DFT results

At the PBEsol ΔSCF on r²SCAN+rVV10 geometries level, a C atom (bonded to H, 2 C and Hf; one of 8 alike) of intact adsorbed Hf(MeCp)2Me(OMe) on dried non-crystalline SiO2 with strained, surface-exposed Si and free OH at an areal density of 1.4 nm⁻² (surface concentration Γ = 0.69 nm⁻²) (remark: not checked against measurements; one small patch, and a learned potential made the glass; the surface is metastable, as it has a lower form) shows a core-level C 1s binding-energy shift (relative to C bonded to H, 2 C and Hf in gaseous Hf(MeCp)2Me(OMe), a mean over 8 such atoms) of -0.11 eV.

According to HSE06 ΔSCF on r²SCAN+rVV10 geometries, a C atom (in C2H5S; bonded to 3 H and C) of reacted EtSH (split into C2H5S (on Al) and H (on O)) on clean α-Al2O3(1-102) surface (surface concentration Γ = 0.82 nm⁻²) (remark: not checked against measurements; other products may be lower) has a C 1s XPS chemical shift from C bound to 3 H and one C in gas-phase CH3CH2SH of -0.92 eV.

According to HSE06 ΔSCF on r²SCAN+rVV10 geometries, a C atom (bonded to 3 H and C; 0.5 Å above the adsorbate-free surface's top heavy atom) of intact adsorbed AlEt3 on amorphous HfO2 surface with F at an areal density of 6.7 atoms/nm² (surface concentration Γ = 0.84 nm⁻²) (remark: not checked against measurements; one small patch, and a learned potential made the glass; the surface is metastable, as it has a lower form) has a C 1s BE shift from gas-phase Et3Al (reference atom: C bonded to 3 H and C) of -0.95 eV.

At the PBEsol ΔSCF on r²SCAN+rVV10 geometries level, a C atom (bonded to 3 H and C; 3.2 Å above the adsorbate-free surface's top heavy atom; one of 5 alike) of intact adsorbed W(NtBu)2(NMe2)2 on clean C54-TiSi2(001) slab (surface concentration Γ = 0.64 nm⁻²) (remark: not checked against measurements; the thin slab distorts; the surface is metastable, as it has a lower form; partly dissociated, with a bond stretched by over 18%; a bond of the surface opens) shows a core-level C 1s binding-energy shift (relative to C bonded to 3 H and C in gaseous W(NtBu)2(NMe2)2, after adding the adsorbate-free surface's work function) of -1.59 eV.

At the HSE06 ΔSCF on r²SCAN+rVV10 geometries level, a C atom (bonded to 2 F and C) of intact adsorbed hexafluorobutadiene on pristine MgO (100) facet (surface concentration Γ = 0.71 nm⁻²) (remark: not checked against measurements; at best metastable, as a reacted form is lower; less sure, as electrons probably drifted into a level that the hole pulls down) shows a C 1s binding energy shift relative to C bonded to 2 F and C in gas-phase C4F6 of -2.13 eV.

According to PBEsol ΔSCF on r²SCAN+rVV10 geometries, a C atom (bonded to H and 2 C; one of 3 alike) of intact adsorbed phenol on bare Si(100) p(2×2) surface with tilted dimers (surface concentration Γ = 0.85 nm⁻²) (remark: not checked against measurements) has a core-level C 1s binding-energy shift (relative to C bonded to H and 2 C in gaseous phenol, a mean over 3 such atoms) of -1.11 eV.

At the r²SCAN ΔSCF on r²SCAN+rVV10 geometries level, a C atom (in C5HF6O2, which has no bond to the surface; bonded to 3 F and C; one of 2 alike) of reacted hexafluoroacetylacetone (enol) (split into C5HF6O2 (with no bond to the surface) and H (on N)) on a-Si2N2O carrying 1.7 NH2, 3.4 OH and 3.4 NH groups per square nanometre (surface concentration Γ = 0.85 nm⁻²) (remark: not checked against measurements; one small patch, and a learned potential made the glass; the surface is metastable, as it has a lower form; other products may be lower) shows a core-level shift of C 1s with respect to the C bonded to 3 F and C in gaseous hexafluoroacetylacetone, averaged over 2 such atoms of -2.41 eV, an initial-state part of the C 1s shift (relative to C bonded to 3 F and C in gaseous Hhfac, a mean over 2 such atoms) of -1.46 eV and a final-state (screening) part of the C 1s shift (relative to C bonded to 3 F and C in gaseous Hhfac, a mean over 2 such atoms) of -0.95 eV.

According to PBEsol ΔSCF on HSE06 geometries, a C atom (bonded to 4 Si at 1.83 to 2.18 Å; 3.1 Å from the defect's centre; 1.3 Å into the 4H-SiC from the interface at the Si face (0001) of 4H-SiC) at a C vacancy (charge -2; 3.8 Å into the 4H-SiC from the interface at the Si face (0001) of 4H-SiC) in a stack of SiO2 on the {0001} faces of 4H-SiC (remark: atoms' shifts narrowly missed their lab check; one small model of the interface) has a ΔEB(C 1s) relative to the mean EB inside the 4H-SiC without the defect of -1.16 eV, an initial-state part of ΔEB(C 1s) w.r.t. the mean EB of interior sites in 4H-SiC with the defect absent of -1.01 eV and a final-state contribution to the C 1s core-level shift relative to the mean line inside defect-free 4H-SiC of -0.15 eV.